P6/mmm CoSn(0001) on Fm-3m Au(111), fit 2 by r2SCAN+rVV10 -> work of separation 2.44 J/m^2, shortest interfacial contact distance 2.67 Å, work function difference (CoSn minus Au) -0.617 eV
AuZn(111) (Pm-3m)/PtGe(001) (Pnma) interface by r2SCAN+rVV10 -> work of separation 2.30 J/m^2, shortest interfacial contact distance 2.48 Å, work function difference (AuZn minus PtGe) -0.227 eV
Fe(110) (Im-3m)/PbSe(110) (Fm-3m) interface by r2SCAN+rVV10 (remark: this method failed a lab check: work of separation) -> work of separation 1.91 J/m^2
TaMoN(001) (P4/nmm)/ZnTe(100) (F-43m) interface by r2SCAN+rVV10 (remark: this method failed a lab check: work of separation) -> work of separation 0.957 J/m^2